Within DFT (r2SCAN), ordered Si-for-As substitution (1 per 8 As sites) in gallium arsenide (GaAs) (F-43m, No. 216) (neutral Ga8As7Si cell of symmetry F-43m, in tension along [111], other stresses relaxed) is found to have a dilatation at 1% applied strain in tension of 0.5 %, a dilatation at 2.5% applied strain in tension of 1.4 %, a dilatation at 5% applied strain in tension of 2.9 %, a dilatation at 7.5% applied strain in tension of 4.6 %, a dilatation at 10% applied strain in tension of 6.4 % and a dilatation at 12.5% applied strain in tension of 8.4 %. silicon (Si) (Fd-3m, No. 227) (in biaxial tension in (111), equal strains in the plane, free along its normal) was studied in DFT (r2SCAN), where its dilatation (V − V_0)/V_0 at ε_biaxial = 12% equals 21.1 %, its dilatation (V − V_0)/V_0 at ε_biaxial = 14% equals 24.8 %, its dilatation (V − V_0)/V_0 at ε_biaxial = 16% equals 28.6 %, its dilatation (V − V_0)/V_0 at ε_biaxial = 18% equals 32.5 %, its dilatation (V − V_0)/V_0 at ε_biaxial = 20% equals 36.5 % and its dilatation (V − V_0)/V_0 at ε_biaxial = 22% equals 40.4 %. Within DFT (r2SCAN), PtAl2 (Fm-3m) (fluorite-type structure, in shear on (001) along [100], other stresses relaxed) is found to have a relative volume change at 1.4% shear strain of 0.0 %, a relative volume change at 3.5% shear strain of 0.0 %, a relative volume change at 7% shear strain of -0.1 % and a relative volume change at 8.8% shear strain of -0.2 %. tantalum (Ta) (Im-3m, No. 229) (in compression along [110], other stresses relaxed) was studied in DFT (r2SCAN), where its dilatation ΔV/V_0 at an applied compressive strain of 0.8% equals -0.2 %, its dilatation ΔV/V_0 at an applied compressive strain of 2% equals -0.6 %, its dilatation ΔV/V_0 at an applied compressive strain of 4% equals -1.0 %, its dilatation ΔV/V_0 at an applied compressive strain of 6% equals -1.2 %, its dilatation ΔV/V_0 at an applied compressive strain of 8% equals -1.3 % and its dilatation ΔV/V_0 at an applied compressive strain of 10% equals -1.3 %. Within DFT (r2SCAN), silica (SiO2) (P3121, No. 152) (α-quartz structure, in biaxial tension in (0001), equal strains in the plane, free along its normal) is found to have a dilatation (V − V_0)/V_0 at ε_biaxial = 26% of 8.5 %, a dilatation (V − V_0)/V_0 at ε_biaxial = 28% of 7.9 %, a dilatation (V − V_0)/V_0 at ε_biaxial = 30% of 8.3 % and a dilatation (V − V_0)/V_0 at ε_biaxial = 32% of 9.1 %. Within DFT (r2SCAN), gold (Au) (Fm-3m, No. 225) (in shear on (111) along [-1-12], other stresses relaxed) (remark: past the first instability in r2SCAN) is found to have a relative volume change at 10.5% shear strain of 0.5 %, a relative volume change at 12.2% shear strain of 0.7 %, a relative volume change at 14% shear strain of 0.9 %, a relative volume change at 15.7% shear strain of 1.2 %, a relative volume change at 17.5% shear strain of 1.5 % and a relative volume change at 21% shear strain of 2.1 %. Within DFT (r2SCAN), Al2O3 (R-3c) (corundum-type structure, in uniaxial strain normal to (10-10), lateral lattice held) is found to have a dilatation at 15% applied strain in tension of 15.0 % and a dilatation at 18% applied strain in tension of 18.0 %. Ordered B-for-Al substitution (1 per 6 Al sites) in aluminum nitride (AlN) (P63mc, No. 186) (wurtzite structure, neutral Al5BN6 cell of symmetry P31m, in tension along [0001], other stresses relaxed) was studied in DFT (r2SCAN), where its dilatation at 1% applied strain in tension equals 0.6 %, its dilatation at 2.5% applied strain in tension equals 1.6 %, its dilatation at 5% applied strain in tension equals 3.3 %, its dilatation at 6.2% applied strain in tension equals 4.2 %, its dilatation at 7.5% applied strain in tension equals 5.2 % and its dilatation at 8.1% applied strain in tension equals 5.6 %. Within DFT (r2SCAN), cerium dioxide (CeO2) (Fm-3m, No. 225) (fluorite-type structure, in shear on (001) along [110], other stresses relaxed) is found to have a relative volume change at 21% shear strain of 2.9 %. rhodium metal (Rh) (Fm-3m, No. 225) (under a constant hydrostatic pressure of 4 GPa, in shear on (111) along [11-2], other stresses relaxed, stress and strain counted from the hydrostatic state) was studied in DFT (r2SCAN), where its relative volume change at 17.5% shear strain equals 1.2 %. Within DFT (r2SCAN), tungsten (W) (Im-3m, No. 229) (in uniaxial strain normal to (110), lateral lattice held) is found to have a dilatation at 1.2% applied strain in tension of 1.2 %, a dilatation at 3% applied strain in tension of 3.0 %, a dilatation at 6% applied strain in tension of 6.0 %, a dilatation at 9% applied strain in tension of 9.0 %, a dilatation at 12% applied strain in tension of 12.0 % and a dilatation at 15% applied strain in tension of 15.0 %. Within DFT (r2SCAN), MoSi2 (I4/mmm) (C11b structure, in tension along [110], other stresses relaxed) (remark: past the first instability in r2SCAN) is found to have a dilatation at 12.5% applied strain in tension of 9.9 %, a dilatation at 15% applied strain in tension of 12.0 %, a dilatation at 17.5% applied strain in tension of 14.2 %, a dilatation at 20% applied strain in tension of 16.2 %, a dilatation at 22.5% applied strain in tension of 18.2 % and a dilatation at 25% applied strain in tension of 20.2 %. Within DFT (r2SCAN), CoSi2 (Fm-3m) (fluorite-type structure, in biaxial tension in (100), equal strains in the plane, free along its normal) is found to have a dilatation (V − V_0)/V_0 at ε_biaxial = 0.8% of 0.6 %, a dilatation (V − V_0)/V_0 at ε_biaxial = 2% of 1.7 %, a dilatation (V − V_0)/V_0 at ε_biaxial = 4% of 3.8 %, a dilatation (V − V_0)/V_0 at ε_biaxial = 6% of 6.2 %, a dilatation (V − V_0)/V_0 at ε_biaxial = 8% of 8.8 % and a dilatation (V − V_0)/V_0 at ε_biaxial = 10% of 11.7 %. Within DFT (r2SCAN), niobium nitride (NbN) (Fm-3m, No. 225) (in tension along [100], other stresses relaxed) (remark: in r2SCAN the structure is unstable, or nearly so, even before it's strained) is found to have a dilatation at 1% applied strain in tension of 0.7 %, a dilatation at 2.5% applied strain in tension of 1.6 %, a dilatation at 5% applied strain in tension of 3.2 %, a dilatation at 7.5% applied strain in tension of 4.7 %, a dilatation at 10% applied strain in tension of 6.3 % and a dilatation at 12.5% applied strain in tension of 7.9 %. gallium nitride (GaN) (P63mc, No. 186) (wurtzite structure, under a constant hydrostatic tension of 2 GPa, in tension along [0001], other stresses relaxed, stress and strain counted from the hydrostatic state) was studied in DFT (r2SCAN), where its dilatation at 13.2% applied strain in tension equals 10.6 %, its dilatation at 13.8% applied strain in tension equals 11.2 %, its dilatation at 14.4% applied strain in tension equals 11.9 % and its dilatation at 15% applied strain in tension equals 12.7 %. Within DFT (r2SCAN), aluminum (Al) (Fm-3m, No. 225) (in uniaxial strain normal to (110), lateral lattice held) (remark: past the first instability in r2SCAN) is found to have a dilatation at 36% applied strain in tension of 36.0 %. Nb (Im-3m) (in shear on (123) along [11-1], other stresses relaxed) was studied in DFT (r2SCAN) (remark: the structure may change to another form before the highest stress), where its relative volume change at 1.92% shear strain equals 0.0 %, its relative volume change at 2.4% shear strain equals 0.0 %, its relative volume change at 3.5% shear strain equals 0.1 %, its relative volume change at 7% shear strain equals 0.1 %, its relative volume change at 10.5% shear strain equals 0.2 % and its relative volume change at 14% shear strain equals 0.4 %. Within DFT (r2SCAN), TiN (Fm-3m) (in shear on (001) along [100], other stresses relaxed) is found to have a relative volume change at 1.4% shear strain of 0.0 %, a relative volume change at 3.5% shear strain of 0.0 %, a relative volume change at 7% shear strain of 0.0 %, a relative volume change at 10.5% shear strain of 0.0 %, a relative volume change at 14% shear strain of 0.1 % and a relative volume change at 17.5% shear strain of 0.3 %. AuAl2 (Fm-3m) (fluorite-type structure, in tension along [110], other stresses relaxed) was studied in DFT (r2SCAN), where its dilatation at 15% applied strain in tension equals 8.2 %, its dilatation at 17.5% applied strain in tension equals 9.6 %, its dilatation at 20% applied strain in tension equals 11.1 %, its dilatation at 22.5% applied strain in tension equals 12.6 % and its dilatation at 25% applied strain in tension equals 14.2 %. molybdenum (Mo) (Im-3m, No. 229) (under a constant hydrostatic pressure of 4 GPa, in tension along [100], other stresses relaxed, stress and strain counted from the hydrostatic state) was studied in DFT (r2SCAN), where its dilatation at 1% applied strain in tension equals 0.5 %, its dilatation at 2.5% applied strain in tension equals 1.2 %, its dilatation at 5% applied strain in tension equals 2.5 %, its dilatation at 7.5% applied strain in tension equals 3.6 %, its dilatation at 10% applied strain in tension equals 4.6 % and its dilatation at 12.5% applied strain in tension equals 5.3 %. Within DFT (r2SCAN), CdTe (F-43m) (in shear on (111) along [11-2], other stresses relaxed) is found to have a relative volume change at 56% shear strain of -11.9 %. NiSi (Pnma) (MnP-type structure, axes b < a < c, in biaxial tension in (001), equal strains in the plane, free along its normal) was studied in DFT (r2SCAN), where its dilatation (V − V_0)/V_0 at ε_biaxial = 0.8% equals 0.9 %, its dilatation (V − V_0)/V_0 at ε_biaxial = 2% equals 2.1 %, its dilatation (V − V_0)/V_0 at ε_biaxial = 4% equals 3.8 %, its dilatation (V − V_0)/V_0 at ε_biaxial = 6% equals 4.9 %, its dilatation (V − V_0)/V_0 at ε_biaxial = 8% equals 5.6 % and its dilatation (V − V_0)/V_0 at ε_biaxial = 9% equals 6.2 %. Within DFT (r2SCAN), ruthenium monosilicide (RuSi) (Pm-3m, No. 221) (in tension along [100], other stresses relaxed) (remark: past the first instability in r2SCAN) is found to have a dilatation at 8.8% applied strain in tension of 4.5 %, a dilatation at 10% applied strain in tension of 4.9 %, a dilatation at 10.9% applied strain in tension of 5.1 %, a dilatation at 12.5% applied strain in tension of 5.3 % and a dilatation at 15% applied strain in tension of 5.5 %. indium (In) (I4/mmm, No. 139) (body-centred tetragonal structure, in tension along [110], other stresses relaxed) was studied in DFT (r2SCAN) (remark: in r2SCAN the structure is unstable, or nearly so, even before it's strained), where its dilatation at 1% applied strain in tension equals 0.1 %, its dilatation at 1.75% applied strain in tension equals 0.2 %, its dilatation at 2.1% applied strain in tension equals 0.1 % and its dilatation at 2.5% applied strain in tension equals 0.2 %.